Calculated properties

zinc-blende silicon carbide, pair made of a vacant Si site and O substituting for C, 3C host, spin-3/2 center in the +1 charge state, symmetry close to C_3v; r2SCAN on HSE06 geometries (remark: a state with opposed spins is lower; not HSE06's ground state); total net spin on carbon atoms 2.85 electrons; total net spin on oxygen atoms 0.02 electrons; total net spin on silicon atoms 0.13 electrons